DFT results

Mg_W in a-W39Si23N38, averaged over sites by RPBE on r²SCAN geometries (remark: not checked against measurements; a learned potential made the glass; only 2 sites gave a value; sites were chosen for an easy hop of the host's atom) → relative activation energy for vacancy hopping vs W (barrier difference less binding) -0.76 eV